{"formula": "solid Zr(C14H18Si2)(NEt2)2 (C14H18Si2 has SMILES C[Si]1(C)c2ccc[c-]2[Si](C)(C)c2ccc[c-]21)", "case": "molecular crystal, space group P21/c, 4 formula units per primitive cell", "xc": "rev-vdW-DF2", "mean Zr-N bond length [Å]": 2.121, "mean Zr-C bond length [Å]": 2.593, "shortest intermolecular C-H contact [Å]": 2.68, "shortest intermolecular H-H contact [Å]": 2.14, "shortest intermolecular Si-H contact [Å]": 3.20}